With PBE barriers and bonds in kinetic Monte Carlo, we obtain for the Ag film deposited at 100 ML/s on the Pd(100) substrate held at 380 K a log10 of the islands per cm² of 12.86 and a seed left bare at 1 ML of 11.9 %.
Calculations on Cu grown on −2%-strained Pd(100) at 340 K and a deposition rate of 0.2 ML/s with PBE barriers and bonds in kinetic Monte Carlo yield a log10 of the islands per cm² of 13.00 and a seed left bare at 1 ML of 1.05 %.
Calculations on the Au film deposited at 0.02 ML/s on the Pd(100) substrate held at 300 K with PBE barriers and bonds in kinetic Monte Carlo yield a log10 of the islands per cm² of 12.73 and a seed left bare at 1 ML of 3.70 %.
Calculations on a homoepitaxial Ag(100) film grown at 300 K and 0.5 ML/s with PBE barriers and bonds in kinetic Monte Carlo yield a log10 of the islands per cm² of 12.54 and a seed left bare at 1 ML of 9.77 %.